First-principles data

formula, space group, system, method, remark, result, observed
FeCrTe2(10-10) slab, P-3m1, 6.9 Å thin film, DFT (PBE), doubtful: it includes the strain energy of another functional's geometry, surface energy 0.50 J/m^2, -
Ni2SeTe, R3m, "2D sheet, layer count 2", PBE+D3(BJ), -, electronic DOS in a window of about ±0.2 eV centered on the Fermi energy 0.801 states/eV per atom, -
BiSb3Te6, Cm, -, PET-MAD-S 1.6 (machine-learned potential), doubtful: it includes the strain energy of another functional's geometry, ΔE_f -0.09 eV atom⁻¹, -
chalcopyrite GaCuSe2(1 1 0) slab, I-42d, 7.8 Å thin film, DFT (r2SCAN), -, E_vac − E_CBM 3.75 eV, GaCuSe2 (I-42d): electron affinity = 4 eV
Mo3W2Ta2(1 1 0) slab, C2/m, 4.4 Å thin film, PET-OMAD-S (machine-learned potential), -, surface energy 3.23 J/m^2, -
Ga3InO6, R3, -, DFT (PBE), doubtful: it includes the strain energy of another functional's geometry, "E_mix (ref. In2O3 and Ga2O3, both R-3c) 22.11 meV/atom", -
ZrSSe, -, "V(Zr)× (next to 2 S and 4 Se) in a sheet, 36-atom simulation cell, with respect to the elemental phases", DFT (PBEsol), -, E_f 6.45 eV, -
CoO8I2, R-3, "sheet, 1 layer", rev-vdW-DF2, -, net magnetization 0.05 μB/atom, -
γ-InSe, R3m, "Sn substituting for In (site 2 of 2), 1 in 14", PBE+D3(BJ), -, lattice parameter along the a axis 4.036 Å; lattice parameter c 24.80 Å; average nearest-neighbor distance at the 4-coordinate dopant site 2.754 Å; ΔV_atom/V_atom 0.071 %, -
brucite-type H2FeO2, -, "2D sheet, 1 layer thick", vdW-DF, doubtful, computed E_gap 0.27 eV, -
rock-salt PbTe, Fm-3m, "(001) surface, 13.1 Å film", DFT (LDA), -, E_vac − E_CBM 3.90 eV, PbTe (Fm-3m): electron affinity = 4.7 eV
BaPSe3(0 1 0) slab, P2_1/c, 16.3 Å thin film, PW91, doubtful: it includes the strain energy of another functional's geometry, surface energy 0.39 J/m^2, -
sulvanite-type TaCu3Se4, -, "V(Se)×, 32-atom simulation cell, with respect to the elemental phases", DFT (r2SCAN), -, E_f 4.05 eV, -
MoW2S5Te, Cm, "V(S)× (site 1 of 5), 27-atom simulation cell, with respect to the elemental phases", PBE+D3(BJ), -, E_f 3.21 eV, -
W2GaCuO8, P2, "V(W)× (6-fold site), 24-atom simulation cell, with respect to the elemental phases", DFT (PBE), doubtful, E_f 11.54 eV, -
PdFeSi4, R-3m, -, DFT (PBEsol), -, ΔE_f -0.38 eV atom⁻¹, -